1. GaAl3O4 (P1, triclinic), +2.4% uniaxial strain along [001]: r2SCAN meta-GGA (remark: without LO-TO splitting) top optical phonon 736 cm⁻¹